Ca6Mg3In (space group P21/m) / r2SCAN / Drude plasma frequency: 2.43 eV / rms electron group velocity at EF: 3.26 ×10⁵ m/s / ρ0 × λ: 29.9 ×10⁻¹⁶ Ω m² / smallest principal plasma frequency: 2.16 eV / largest principal value of ωp: 2.62 eV / resistivity–mean free path product along the best axis: 25.4 ×10⁻¹⁶ Ω m²
CaLaGa3S7 (space group P2_1) / r2SCAN / b-axis hole effective mass: 0.93 mₑ / hole effective mass at 9 degrees from the crystallographic c direction: 1.2 mₑ / effective hole mass along a direction tilted 9° from the normal to the b–c plane: 2.2 mₑ
LaCoAl4 (space group Cmcm) / r2SCAN / La 5d partial density of states at the Fermi level per eV per La atom: 0.44 / La 4f partial density of states at the Fermi level per eV per La atom: 0.079 / Co 3d partial density of states at the Fermi level per eV per Co atom: 0.62 / Al 3p partial density of states at the Fermi level per eV per Al atom: 0.21
Mn13Si2 (space group P-1) / r2SCAN / shortest Mn–Mn distance: 2.54 Å / dNN(Mn–Si): 2.58 Å